r²SCAN+rVV10 predicts that monoclinic barium strontium aluminum antimonide BaSr<sub>2</sub>Al<sub>2</sub>Sb<sub>4</sub> in C2/m has a mean atoms-in-molecules (AIM) basin volume for Ba of 27.4 Å³, a mean atoms-in-molecules (AIM) basin volume for Sr of 22.5 Å³, a mean atoms-in-molecules (AIM) basin volume for Al of 13.0 Å³ and a mean atoms-in-molecules (AIM) basin volume for Sb of 49.0 Å³.

r2SCAN predicts that monoclinic CaSe<sub>2</sub>O<sub>6</sub> in P2<sub>1</sub>/c has a mean atoms-in-molecules (AIM) basin volume for Ca of 12.6 Å³, a mean atoms-in-molecules (AIM) basin volume for Se of 12.1 Å³ and a mean atoms-in-molecules (AIM) basin volume for O of 17.4 Å³.

r2SCAN gives cubic vanadium gold arsenide V<sub>6</sub>AuAs in Pm-3 a mean atoms-in-molecules (AIM) basin volume for V of 11.8 Å³, a mean atoms-in-molecules (AIM) basin volume for Au of 22.4 Å³ and a mean atoms-in-molecules (AIM) basin volume for As of 19.9 Å³.

r²SCAN+rVV10 predicts that triclinic Rb<sub>4</sub>SnGeSe<sub>6</sub> in P1 has a mean atoms-in-molecules (AIM) basin volume for Rb of 29.7 Å³, a mean atoms-in-molecules (AIM) basin volume for Sn of 21.6 Å³, a mean atoms-in-molecules (AIM) basin volume for Ge of 16.1 Å³ and a mean atoms-in-molecules (AIM) basin volume for Se of 43.0 Å³.

r²SCAN+rVV10 predicts that monoclinic C<sub>12</sub>H<sub>14</sub>CoN<sub>4</sub>O<sub>6</sub>S<sub>2</sub> in P2<sub>1</sub>/c has a mean atoms-in-molecules (AIM) basin volume for Co of 8.9 Å³, a mean atoms-in-molecules (AIM) basin volume for C of 10.8 Å³, a mean atoms-in-molecules (AIM) basin volume for O of 15.8 Å³, a mean atoms-in-molecules (AIM) basin volume for N of 14.3 Å³, a mean atoms-in-molecules (AIM) basin volume for H of 4.4 Å³ and a mean atoms-in-molecules (AIM) basin volume for S of 33.1 Å³.

r²SCAN+rVV10 gives trigonal Ra<sub>3</sub>Sb<sub>2</sub>S<sub>8</sub> in P-3m1 a mean atoms-in-molecules (AIM) basin volume for Ra of 31.6 Å³, a mean atoms-in-molecules (AIM) basin volume for Sb of 17.7 Å³ and a mean atoms-in-molecules (AIM) basin volume for S of 32.0 Å³.

r2SCAN gives cubic intermetallic Sc<sub>2</sub>RhAg in Fm-3m a mean atoms-in-molecules (AIM) basin volume for Sc of 11.0 Å³, a mean atoms-in-molecules (AIM) basin volume for Rh of 27.0 Å³ and a mean atoms-in-molecules (AIM) basin volume for Ag of 23.4 Å³.

r2SCAN predicts that tetragonal intermetallic Zr<sub>2</sub>Ti<sub>2</sub>In in I4/mmm has a mean atoms-in-molecules (AIM) basin volume for Zr of 20.9 Å³, a mean atoms-in-molecules (AIM) basin volume for Ti of 17.3 Å³ and a mean atoms-in-molecules (AIM) basin volume for In of 25.8 Å³.

r2SCAN gives tetragonal intermetallic LaPdSn<sub>5</sub> in P4/mmm a mean atoms-in-molecules (AIM) basin volume for La of 22.8 Å³, a mean atoms-in-molecules (AIM) basin volume for Pd of 20.3 Å³ and a mean atoms-in-molecules (AIM) basin volume for Sn of 27.4 Å³.

r²SCAN+rVV10 gives hexagonal strontium platinum telluride SrPtTe in P6<sub>3</sub>/mmc a mean atoms-in-molecules (AIM) basin volume for Sr of 18.7 Å³, a mean atoms-in-molecules (AIM) basin volume for Pt of 28.8 Å³ and a mean atoms-in-molecules (AIM) basin volume for Te of 30.7 Å³.

r2SCAN predicts that trigonal sodium palladium aluminum fluoride NaPdAlF<sub>6</sub> in P-31c has a mean atoms-in-molecules (AIM) basin volume for Na of 8.4 Å³, a mean atoms-in-molecules (AIM) basin volume for Pd of 15.6 Å³, a mean atoms-in-molecules (AIM) basin volume for Al of 3.0 Å³ and a mean atoms-in-molecules (AIM) basin volume for F of 14.4 Å³.

r2SCAN gives Mg2Pd9Sb in P4/mmm a mean atoms-in-molecules (AIM) basin volume for Mg of 5.4 Å³, a mean atoms-in-molecules (AIM) basin volume for Pd of 17.7 Å³ and a mean atoms-in-molecules (AIM) basin volume for Sb of 16.6 Å³.

r2SCAN gives ScMn6Sn4Ge2 in P6/mmm a mean atoms-in-molecules (AIM) basin volume for Sc of 12.2 Å³, a mean atoms-in-molecules (AIM) basin volume for Mn of 13.3 Å³, a mean atoms-in-molecules (AIM) basin volume for Sn of 23.0 Å³ and a mean atoms-in-molecules (AIM) basin volume for Ge of 20.4 Å³.

r2SCAN gives orthorhombic Ag<sub>3</sub>PO<sub>4</sub> (silver(I) phosphate) in Pmn2<sub>1</sub> a mean atoms-in-molecules (AIM) basin volume for Ag of 18.3 Å³, a mean atoms-in-molecules (AIM) basin volume for P of 2.9 Å³ and a mean atoms-in-molecules (AIM) basin volume for O of 13.2 Å³.

r2SCAN gives cubic intermetallic Ni<sub>7</sub>Cu in Fm-3m a mean atoms-in-molecules (AIM) basin volume for Ni of 10.6 Å³ and a mean atoms-in-molecules (AIM) basin volume for Cu of 10.3 Å³.

r²SCAN+rVV10 predicts that triclinic barium iodide BaI<sub>4</sub> in P-1 has a mean atoms-in-molecules (AIM) basin volume for Ba of 29.3 Å³ and a mean atoms-in-molecules (AIM) basin volume for I of 45.8 Å³.